PBEsol at r²SCAN's lattice gives the (Hf_Al + N_i) complex in wurtzite AlN (P6_3mc) (q = -2, point group Cs) a N–Al separation averaged over 3 neighbours of the defect's nitrogen atom (72-site supercell, single-k-point sampling) of 1.980 Å.